First-principles data

Task: estimate the RPBE result for Zn at the Σ9 (114)[1-10] symmetric tilt grain boundary in bcc Mo (1.19 solute atoms per nm²) (remark: the same calculation in r2SCAN missed its lab check).
Answer: segregation energy at the most stable site, relative to the most stable site in bulk Mo (negative = bound) -0.56 eV

Task: estimate the RPBE ΔSCF on r2SCAN+rVV10 geometries result for a surface Si atom (bonded to 4 Ni and Si, and to Cl of the adsorbate; level with the adsorbate-free surface's top heavy atom; one of 3 alike) beside reacted GeCl4 (split into Cl3Ge (on Ni and Si) and Cl (on Si)) on bare NiSi(010), in the setting Pnma, whose b is the shortest axis (coverage 0.89 per nm²) (remark: its lab check passed, but had no case like this; the thin slab distorts; the surface is metastable, as it has a lower form; other products may be lower).
Answer: BE(Si 2p3/2) relative to the Fermi edge with single-line experimental calibration 99.97 eV and XPS chemical shift of Si 2p3/2 from the substrate component 0.30 eV

Task: estimate the scalar-relativistic r2SCAN result for the isolated neutral O–W diatomic system (lowest state found, E(AB) − E(A) − E(B)) (remark: not checked against measurements; lacks spin-orbit coupling, which matters here).
Answer: interatomic potential at 1.4 Å -3.589 eV and interatomic potential at 1.5 Å -5.873 eV

Q: What does r²SCAN give for a Ga atom (bonded to 4 O; to 5 O without the defect; 2.34 Å from the defect) at interstitial H (charge +1; as a hydroxyl; nearest metals Ga at 2.3 Å, Ga at 2.3 Å, Ga at 2.5 Å, Ga at 2.9 Å and In at 3.2 Å) in amorphous In-Ga oxide (In:Ga = 1:1) (remark: such values missed their lab check; a learned potential made the glass)?
A: The NQCC C_Q for Ga-71 is 22.3 MHz and the η (EFG) is 0.58.